Simulation summary

Q: What does r²SCAN+rVV10 give for Mg₃Ta₂O₈ (R3̄m)?
A: The volume is 11.8 A^3/atom.

Q: What does r2SCAN give for rutile iridium oxide (-1% uniaxial strain along [110])?
A: The DOS near EF (about ±0.2 eV) is 0.473 states/eV per atom, the direction-averaged ωp is 3.917 eV, the orientation-averaged ρλ product is 11.97 10⁻¹⁶ Ω m², the elastic strain energy is 1.578 meV/atom and the σ (uniaxial, tension positive) is -4.894 GPa.

Task: estimate the r2SCAN result for ordered In₀.₇₅Al₀.₂₅As₀.₅Sb₀.₅ (Cmm2) (-1% uniaxial strain along [010]).
Answer: min. optical phonon freq. at Γ (imag. as negative) 45.42 1/cm

Q: What does HSE06 give for MgSc3FeCo (I4/mmm) (remark: doubtful: the cells may be in different spin or electronic states, so their differences needn't come from the stated change)?
A: The volume is 17.8 A^3/atom.